Calculated properties

* PdCo3GeSi3 (Pm, #6): DFT-PBE mean distance from the Co site to its 10 nearest neighbours 2.546 Å
* ordered CoGe0.5Si0.5 (P2_1/m, #11): DFT-PBEsol mean distance from the Co site to its 10 nearest neighbours 2.516 Å